First-principles data

With r2SCAN, we obtain for Zr3Ir2PdZn2Al (Amm2) a calculated bandgap energy of 0.00 eV.
Calculations on Ag2Fe(BO3)2 (P-1) with HSE06 yield a calculated bandgap energy of 0.51 eV.
With r2SCAN, we obtain for Ce$_3$Si$_6$N$_{11}$ (P4bm) a calculated bandgap energy of 0.66 eV.
Calculations on Ta$_2$Ni$_{21}$B$_6$ (Fm-3m) with r2SCAN yield a calculated bandgap energy of 0.00 eV.
Calculations on K$_3$NaCe$_3$S$_8$ (R-3m) with HSE06 yield a calculated bandgap energy of 1.95 eV.
Calculations on CsDy2CuS4 (Cmcm) with HSE06 (remark: 4f levels left out) yield a calculated bandgap energy of 1.98 eV.
With HSE06, we obtain for C$_{17}$H$_8$F$_3$N$_5$ (P-1) a calculated bandgap energy of 1.53 eV.
With r²SCAN+U+rVV10, we obtain for PbMoBr$_6$ (C2/m) a calculated bandgap energy of 0.08 eV.